Computed values

| compound | symmetry | system | method | result | expt. |
|---|---|---|---|---|---|
| AgSbSn | Pmc21 | - | DFT-r2SCAN | density 7.795 g/cm³; mean distance to the nearest neighbour 2.994 Å; lattice constant a 3.145 Å; lattice constant b 6.901 Å; lattice constant c 6.838 Å; mean distance from the Sb site to its 7 nearest neighbours 3.076 Å | - |
| ZrSSe | P63mc | - | r2SCAN+D3(BJ) | density 4.583 g/cm³; mean distance to the nearest neighbour 2.604 Å; lattice constant a 3.729 Å; lattice constant c 12.17 Å; mean distance from the Zr site to its 6 nearest neighbours 2.626 Å | - |
| Hf2ZnCu | P4/mmm | - | DFT-r2SCAN | density 11.73 g/cm³; mean distance to the nearest neighbour 2.805 Å; lattice constant a 3.233 Å; lattice constant c 6.577 Å; mean distance from the Zn site to its 14 nearest neighbours 3.016 Å | - |
| Si (silicon) | Ia-3 | biaxially strained by -2.4% in the (001) plane | DFT-r2SCAN | density 2.643 g/cm³; strain normal to the (001) plane 1.063 % | Si (Si-III (gamma), cubic, Ia-3): density = 2.559 g/cm³ (metastable, after pressure release) |
| BaNiGe | P4/nmm | - | DFT-r2SCAN | density 5.282 g/cm³; mean distance to the nearest neighbour 2.691 Å; lattice constant a 4.132 Å; lattice constant c 9.895 Å; mean distance from the Ba site to its 10 nearest neighbours 3.543 Å | - |
| ordered HgAs1.25P0.75 | P1 | - | DFT-r2SCAN | density 6.784 g/cm³; mean distance to the nearest neighbour 2.405 Å; lattice constant a 5.412 Å; lattice constant b 5.625 Å; lattice constant c 10.21 Å; mean distance from P to its 2 nearest neighbours 2.326 Å | - |
| Mg2Ge2P3N | C2 | - | DFT-r2SCAN | density 3.318 g/cm³; mean distance to the nearest neighbour 2.117 Å; lattice constant a 11.15 Å; lattice constant b 5.542 Å; lattice constant c 5.466 Å; β of the conventional cell 117.0 ° | - |
| Li2BiAsO6 | C2 | - | DFT-r2SCAN | density 5.787 g/cm³; mean distance to the nearest neighbour 1.891 Å; lattice constant a 5.249 Å; lattice constant b 8.955 Å; lattice constant c 5.270 Å; β of the conventional cell 114.2 ° | - |